*SiHCl₂ → *SiCl₂ + *H on t-MoSi₂(112) (tetragonal phase, Si-terminated) was studied in harmonic transition-state theory on optB88-vdW//rev-vdW-DF2 (remark: the same calculation in rev-vdW-DF2 missed its lab check on barriers), where its log10 of the rate constant of the forward reaction in s⁻¹ at 200 °C equals 5.6, its log10 of the rate constant of the forward reaction in s⁻¹ at 300 °C equals 6.7, its log10 of the rate constant of the forward reaction in s⁻¹ at 400 °C equals 7.5 and its log10 of the reverse rate constant in s⁻¹ at 300 °C, per site at unit coverages equals 5.4.
Within PBEsol + Boltzmann transport with a constant mean free path, orthorhombic Y₂CuGe₆ in Amm2 (r2SCAN structure, axes b < a < c) (remark: not checked against measurements) is found to have a three-axis average of the transverse orbital MR at a field-mean free path product of 100 T nm of 3.1 %, a three-axis average of the transverse orbital MR at a field-mean free path product of 1000 T nm of 82 %, an orbital contribution to the longitudinal magnetoresistance at Bλ = 100 T nm, averaged over x, y and z of 1.0 % and an orbital contribution to the longitudinal magnetoresistance at Bλ = 1000 T nm, averaged over x, y and z of 16 %.
(2,4-dimethylpentadienyl)(ethylcyclopentadienyl)ruthenium adsorbed on a full inhibitor layer of butylphosphonic acid (bound by BuPO3H2 → PC4H10O3* + ½ H2; 5.6 per nm²), less one molecule per cell, on clean TiN(100) (1.78 nm² cell) was studied in r2SCAN+rVV10, where its shortest H···H distance between the molecule and an inhibitor equals 2.20 Å, its precursor Ru height relative to the top of the undisturbed layer (highest heavy atom) equals 2.9 Å and its net charge of the adsorbed molecule by Bader charge analysis equals 0.00 e.
gaseous SiH3CH2CHCH2 was studied in PBE0-D3(BJ), where its shortest carbon-hydrogen distance equals 1.080 Å, its upper end of the C-H bond length range equals 1.09 Å, its shortest C-C distance equals 1.330 Å, its largest C-C bond distance equals 1.49 Å, its distance between bonded Si and C atoms equals 1.89 Å and its distance between bonded Si and H atoms equals 1.49 Å.